Simulation summary

| Crystal | Symmetry | System | Method | Result |
|---|---|---|---|---|
| ZrTe2Se | No. 11 | - | r²SCAN+D4 | total magnetic moment per atom 0.00 μB/atom |
| BaIn3Sn | I4mm | - | r2SCAN | cell volume per atom 31.2 Å3/atom |
| NbO(PO4) | No. 44 | - | an independent-particle absorption spectrum (r²SCAN, shifted to G0W0's gap) | calculated energy of the absorption threshold above the fundamental gap 0.20 eV |
| SrZn2Ge2 | No. 139 | - | r2SCAN | photon-energy span of the hyperbolic band 0.00 eV; CIELAB chroma 6; CIELAB lightness 77; colour coordinate a* 4; CIELAB yellow-blue coordinate b* -4; lowest of the three principal plasma energies 2.99 eV |
| HfSiTe | No. 129 | - | PBEsol | total magnetic moment per atom 0.00 μB/atom |
| Ba2Bi | No. 139 | - | PBEsol | total magnetic moment per atom 0.00 μB/atom |
| Sn2SF2 | No. 12 | - | rev-vdW-DF2 | calculated density 4.92 g/cc |
| LiYS2 | No. 156 | - | r2SCAN | formation energy -2.10 eV atom⁻¹ |
| Pd4ZnAl3 | No. 166 | wavelength: 633, thickness: 10 | PBEsol, for the best-conducting or the mean polarisation | energy of the lowest-lying plasmon mode for the most conducting or the mean polarization 18.64 eV |
| BiI2Cl | No. 12 | - | r2SCAN | formation energy -0.71 eV atom⁻¹ |
| Ag2PbHgCl6 | No. 146 | - | r²SCAN+rVV10 | cell volume per atom 25.7 Å3/atom |
| Pt5P2 | No. 15 | - | r2SCAN | Fermi velocity (RMS average) 4.24 10⁵ m/s; ωp,mid/ωp,min 1.2 |